Simulation summary

With SevenNet-0+D3(BJ) (machine-learned potential), we obtain for a two-dimensional structure of alpha-O$_{5}$V$_{2}$ (2 ML) a cleaving energy of 0.41 J m⁻².

Calculations on a two-dimensional structure of BiSbTe$_{3}$ in #11 (1 layer thick) with CHGNet 0.3.0+D3(BJ) (machine-learned potential) yield a cleaving energy of 0.37 J m⁻².

Calculations on a two-dimensional structure of α-GaGeTe (2 ML) with SevenNet-l3i5+D3(BJ) (machine-learned potential) yield a cleaving energy of 0.33 J m⁻².

Calculations on a sheet of Sb2S3 in R-3m (2 layers) with PET-OMAD-S+D3(BJ) (machine-learned potential) yield a cleaving energy of 0.59 J m⁻².